Computed values

- Pt3Se4S2 (C2/m): rVV10 ΔHf -0.39 eV per atom
- V4PtZn (P4/mmm): r2SCAN density of electronic states g(E) within roughly 0.2 eV on either side of the Fermi level 0.921 states/eV per atom
- Zr2MoC (P-6m2): HSE06 ΔHf -0.24 eV per atom
- PtPdNi2Si2 (P4mm), +0.8% uniaxial strain along [001]: r2SCAN a 3.533 Å, lattice parameter c 6.068 Å, density ρ 10.41 g/cm^3, mean NN distance 2.327 Å, minimum first-shell coordination distance d_min of Pt 2.387 Å, distance from Pt to its farthest first-shell neighbor 2.989 Å
- ZrGe2O6 (Cm): r2SCANh calculated band gap 5.34 eV
- VIr3Al2 (P4/mmm): HISS calculated band gap 0.00 eV
- TaWN2 (P-6): r2SCAN ΔHf -0.78 eV per atom
- GeSi3 (P3m1), +2.4% biaxial strain in the (0001) plane: GFN1-xTB (tight binding) strain energy Es 13.28 meV/atom, ⟨σ∥⟩ (tension positive) 3.743 GPa
- HgPdAu6 (I4/mmm): PBEsol volume 17.0 A^3/atom
- WMo2Al (Ama2): PBEsol minimum optical phonon frequency ω_min at the Γ point (imaginary modes negative) 133.5 cm⁻¹, EPC constant λ 0.343, 300 K electron mean free path 6.618 nm
- Na2PtI6 (R-3), +3% uniaxial strain along [11-20], other dimensions held: HSE06+D3(BJ) minimum optical phonon frequency ω_min at the Γ point (imaginary modes negative) 36.94 cm⁻¹
- Cu2InCoSe4 (I-42m): HSE12 density of electronic states g(E) within roughly 0.2 eV on either side of the Fermi level 0.216 states/eV per atom, DOS spin polarization near EF 99.70 %, maximum atom-resolved spin moment 2.605 μB
- La2AgCu (Amm2): HSE06 calculated band gap 0.00 eV
- SrPbTe2 (R-3m), on the lattice of SrCaTe2: B3LYP calculated band gap 2.59 eV
- LiZn2GaS4 (I-42m): r2SCAN hole conductivity effective mass (directional harmonic mean) 0.602 mₑ
- PbCd2SeTe2 (Cm): PBEsol minimum optical phonon frequency ω_min at the Γ point (imaginary modes negative) 20.72 cm⁻¹, average electronic part of the relative permittivity 8.672, n_avg (long-wavelength limit, mean over directions) 2.945